{"compound": "Ni at the coherent twin boundary of a Σ3 (111)[1-10] symmetric tilt bicrystal of fcc Rh", "system": "substitutional solute on the Rh site, 3.2 atoms nm⁻²", "method": "DFT-PBEsol", "remark": "the functionals differ on the solute's moment", "magnetic moment of the Ni solute [μB]": 0.00}
{"compound": "ordered Mg0.125Zn0.875Se", "space_group": "F-43m, cubic", "system": "niobium incorporated on the zinc sublattice (Nb_Zn), chemically ordered alloy, 4b site, 4 Se neighbors, mean bond length 2.47 Å", "method": "DFT-HSE06", "zero phonon line (electron capture at charge +2) [eV]": 2.03, "relaxation energy (electron capture at charge +2) [eV]": 0.30, "mean phonon energy (electron capture at charge +2) [meV]": 24, "lower bound on the Huang Rhys factor (electron capture at charge +2)": 12.2, "classical barrier to nonradiative capture (electron capture at charge +2) [eV]": 2.55, "emission peak if radiative (electron capture at charge +2) [eV]": 1.74}
{"compound": "wurtzite-structure GaN containing 16.7 at.% magnesium and 16.7 at.% tin relative to total cations", "system": "σ = 0, Ga32Mg8Sn8N48 SQS (one configuration), homogeneous P reversal, wurtzite → h-BN-like → inverted wurtzite", "method": "DFT-PBEsol", "remark": "not checked against measurements", "switching barrier [meV per formula unit]": 329.4, "energy of the reversed state relative to the start, with the dopants left in place [meV per formula unit]": -1.1, "spontaneous polarization (half the charge switched along c) [μC/cm²]": 125.8}
{"compound": "amorphous In-Zn oxide (In:Zn = 1:3)", "system": "O atom (of a hydroxyl; neighbours Zn at 2.01 Å (which has 4 O), In at 2.10 Å (5 O), In at 2.54 Å (6 O); H at 0.997 Å; 1.0 Å from the defect) at interstitial H (charge +1; as a hydroxyl; nearest metals Zn at 2.3 Å, Zn at 2.5 Å, In at 2.8 Å, In at 2.8 Å and In at 3.0 Å)", "method": "r2SCAN with a full core hole", "remark": "such values missed their lab check; a learned potential made the glass; includes a lasting rearrangement of the glass", "shift of the onset of the O K-edge absorption (relative to the same atom without the defect) [eV]": 1.42, "shift of the centroid of the O K-edge absorption (relative to the same atom without the defect) [eV]": 1.28}
{"compound": "O_i near the SiO2/4H-SiC interface, polar (0001) and (000-1) faces", "system": "3.9 Å into a-SiO2 from interface 2 (C-face 4H-SiC(000-1)/SiO2), coordinated by 2 Si in charge state 0, by 2 Si in charge state -2", "method": "HISS", "remark": "one site in one model; includes a wider rearrangement of the stack; its rebonding leaves an atom further out short of a bond; the defect moves or rebonds away from this site; not converged with the cell's size; its depth differs with its charge; the same calculation in HSE06 missed its lab check", "effective correlation energy U (charge -1) [eV]": 0.43}
{"compound": "(110) face of zinc-blende ZnS covered with one H2S per outermost zinc atom, with one in three molecules dissociated into SH and H", "system": "band of the S-H stretch of hydrogen-bonded SH2 bonded to Zn (the higher in wavenumber of 2 such; one mode per cell), in-plane cell area of 1.2 nm²", "method": "rev-vdW-DF2", "remark": "not checked against measurements", "infrared intensity (per cell, field normal to the surface) [km/mol]": 36}
{"compound": "the reactant complex of the gas-phase insertion SiH2Cl2 + GeH2 → GeH3SiHCl2", "system": "singlet", "method": "ωB97X-D3(BJ)", "entropy at 298 K and 1 bar relative to the separated reactants [J/(mol K)]": -135.3, "Cl-Ge distance (additional bond between the two reactants) [Å]": 2.63, "Cl-Ge Mayer bond order (additional bond between the two reactants)": 0.30, "total Hirshfeld charge on the first reactant's atoms [e]": 0.12}
{"compound": "titanium(III) nitride", "space_group": "Fm-3m, cubic", "system": "indium incorporated on the nitrogen sublattice (In_N)", "method": "DFT-r2SCAN", "remark": "not checked against measurements", "solution energy (against bulk In and N2) [eV]": 11.70}
{"compound": "ZrSiO4", "space_group": "I41/amd", "system": "La on Zr's site next to P on Si's site, in its lowest form at each charge", "method": "DFT-HSE06", "remark": "not checked against measurements", "change in formation energy at a hydrostatic volume change of -1.5% (charge 0) [meV]": 333, "change in formation energy at a hydrostatic volume change of +1.5% (charge 0) [meV]": -327, "change in formation energy at -2% biaxial strain in the (001) plane (charge 0) [meV]": 705, "change in formation energy at +2% biaxial strain in the (001) plane (charge 0) [meV]": -645, "change in formation energy at -1% strain under uniaxial stress along [100] in the most favourable orientation (charge 0) [meV]": 163, "change in formation energy at +1% strain under uniaxial stress along [100] in the most favourable orientation (charge 0) [meV]": -163}
{"compound": "amorphous In-Zn mixed oxide with a molar In-to-Zn ratio of 1:1", "system": "In atom (with a share of the trapped electrons; neighbours O at 2.10, 2.17, 2.24, 2.37 and 2.49 Å; nearest metal In at 3.07 Å; 1.82 Å from the defect) at an O vacancy with one H 2.2 Å away (charge -1; as H on metal; the missing O was bonded to 2 In and 1 Zn; the metals nearest to the vacant site are In at 1.6 Å, In at 1.8 Å, Zn at 2.3 Å, In at 3.2 Å and In at 3.3 Å)", "method": "DFT-r2SCAN", "remark": "not checked against measurements; a learned potential made the glass; the structure isn't a minimum in HSE06; it may ionize in a larger cell; metals trap two of the electrons, and in HSE06 such forms are almost never as stable as charge +1; without the cell's charged background, about 0.2 eV higher per unit of positive charge; with the core hole its sign may differ", "initial-state In 1s binding-energy shift (relative to its element's mean in the defect-free film) [eV]": 0.42, "initial-state In 1s binding-energy shift (relative to the same atom without the defect) [eV]": 0.41}
{"compound": "carbon", "space_group": "Fd-3m, cubic", "system": "iridium on a lattice site (Ir_C), q = -1, without phonon-carrier scattering", "method": "HSE06 (partly with r2SCAN force constants) + T-matrix and Boltzmann transport", "remark": "the same calculation in r2SCAN missed its lab check on dopants that give free carriers; from a small supercell, whose images affect the defect strongly; the force constants are rough", "lattice thermal conductivity at 300 K (1e17 defects/cm³) [W/(m K)]": 2560, "lattice thermal conductivity at 300 K (1e18 defects/cm³) [W/(m K)]": 2300, "lattice thermal conductivity at 300 K (1e19 defects/cm³) [W/(m K)]": 1370, "lattice thermal conductivity at 300 K (1e20 defects/cm³) [W/(m K)]": 381}
{"compound": "a single W adatom on monolayer WSe2 under 1.5% of biaxial tension", "method": "transition-state theory on r2SCAN+rVV10", "remark": "this method missed its lab check on barriers; the adatom is metastable, as it's lower once it enters or rearranges the surface", "rate per path of hopping in the easiest direction (25 °C) [s⁻¹]": 6e+07, "rate per path of hopping in the easiest direction (100 °C) [s⁻¹]": 5.8e+08, "rate per path of hopping in the easiest direction (250 °C) [s⁻¹]": 7.9e+09, "rate per path of hopping in the easiest direction (400 °C) [s⁻¹]": 3.3e+10}